Calculations on the reaction Al(C2H5)3Cl* → Al(C2H5)2Cl* + C2H5* on Al-terminated Ni2Al3(10-11) with rev-vdW-DF2 yield a r(Al···C) of the scissile bond in the transition structure of 3.24 Å, an imaginary frequency of the transition state (magnitude, rigid slab) of 62 cm^-1, a net Bader charge of the adsorbate at the transition state of -0.99 e and a zero-point energy correction to the forward activation energy of -0.02 eV.
Calculations on the reaction Al(CH3)3* → Al(CH3)2* + CH3* on Al-terminated γ-TiAl(110) precovered with 17.5 Al per nm² (1.37 nm² cell) with rev-vdW-DF2 yield a r(Al···C) of the scissile bond in the transition structure of 2.79 Å, an imaginary frequency of the transition state (magnitude, rigid slab) of 34 cm^-1, a net Bader charge of the adsorbate at the transition state of -0.27 e and a zero-point energy correction to the forward activation energy of -0.02 eV.